Simulation summary

TiN(111) with a full O overlayer on the next-layer N sites, a third of it H-terminated, carrying O-MoOCl3* from MoOCl4 + O-H* → O-MoOCl3* + HCl, reaction MoOCl3* + H2 → MoHOCl2* + HCl, 0.93 nm² surface unit cell by r2SCAN+rVV10 (remark: the precursor's own reaction is doubtful; the reference surface relaxed to a lower form) → d_Mo-H (new bond, product state) 1.70 Å
amorphous HfO2 with 6.7 OH/nm² after Mo(cht)(CO)3 → Mo(cht)(CO)2* + CO, reaction Mo(cht)(CO)2* + H2 → Mo(cht)(CO)(H2)* + CO (with further changes of bonds), 1.19 nm² surface unit cell by r2SCAN+rVV10 (remark: one patch of a glass that a learned potential made; other bonds change too; the precursor's own reaction is doubtful; the reference surface relaxed to a lower form; the surface rearranged as it relaxed) → d_Mo-H (new bond, product state) 1.78 Å
methylated amorphous SiO2 (a model of SiOCH), with 2.8 Si-CH3 and 1.4 OH per nm², carrying the product of O-H* + Mo(cht)(CO)3 → O-Mo(CO)3(cht·H)*, reaction Mo(CO)3(cht·H)* + H2 → MoH(CO)3* + cht·H2, 1.45 nm² surface unit cell by r2SCAN+rVV10 (remark: one patch of a glass that a learned potential made; the precursor's own reaction is doubtful; the slab may have a lower form) → d_Mo-H (new bond, product state) 1.70 Å
Cu2O(100), 5.6 bridging OH per nm², as native-oxide model for Cu, with O-MoOF3* from MoOF4 + O-H* → O-MoOF3* + HF, reaction MoOF3* + H2 → MoHOF2* + HF, 1.43 nm² surface unit cell by r2SCAN+rVV10 (remark: the precursor's own reaction is doubtful) → d_Mo-H (new bond, product state) 1.74 Å
Si(100)-(2×1), with one H on each dimer atom, carrying the product of Mo(C6H6)2 → Mo(C6H6)* + C6H6, reaction Mo(C6H6)* + H2 → Mo(H2)* + C6H6 (with further changes of bonds, with the co-reactant's H-H bond parted), 1.18 nm² surface unit cell by r2SCAN+rVV10 (remark: other bonds change too; the precursor's own reaction is doubtful; the reference surface isn't in its lowest form; the reference surface relaxed to a lower form) → d_Mo-H (new bond, product state) 1.68 Å
β-Si3N4(0001) with 6.0 OH and 6.0 NH per nm², carrying the product of O-H* + Mo(NMe2)4 → O-Mo(NMe2)3* + HNMe2, reaction Mo(NMe2)3* + H2 → MoH(NMe2)2* + HNMe2, 1.50 nm² cell by r2SCAN+rVV10 (remark: the precursor's own reaction is doubtful; the slab has a lower form) → d_Mo-H (new bond, product state) 1.72 Å
amorphous Ta2O5 with 4.7 OH/nm² after Mo(cht)(CO)3 → Mo(cht)(CO)2* + CO, reaction Mo(cht)(CO)2* + H2 → Mo(cht)(CO)(H2)* + CO, 1.27 nm² surface unit cell by r2SCAN+rVV10 (remark: one patch of a glass that a learned potential made; the slab has a lower form) → d_Mo-H (new bond, product state) 1.83 Å
monoclinic ZrO2(-111) terminated by 4.5 bridging OH per nm² and carrying the product of the step O-H* + MoOF4 → O-MoOF3* + HF, reaction MoOF3* + H2 → MoHOF2* + HF, 1.33 nm² surface unit cell by r2SCAN+rVV10 → d_Mo-H (new bond, product state) 1.76 Å